Calculated properties

RPBE with the computational hydrogen electrode run on Rh₃Ag/Ru(0001) (ε = −1%) finished: η(ORR) = 1.22 V
RPBE with the computational hydrogen electrode run on Pt/Rh/Pd(111) at +2% strain finished: η(ORR) = 0.611 V, hydrogen evolution reaction (HER) overpotential = 0.08 V
RPBE with the computational hydrogen electrode run on Au(111) finished: η(ORR) = 0.782 V
RPBE with the computational hydrogen electrode run on Ir₃Au overlayer on Ru-covered Rh(111) (strain +1%) finished: η(ORR) = 0.944 V
RPBE with the computational hydrogen electrode run on Pt supported on Rh-covered Ru(0001) under an external strain of −0.3% finished: η(ORR) = 0.533 V, hydrogen evolution reaction (HER) overpotential = 0.13 V
RPBE with the computational hydrogen electrode run on platinum (111) surface with palladium as its second atomic layer and an applied strain of +1.2% finished: η(ORR) = 0.545 V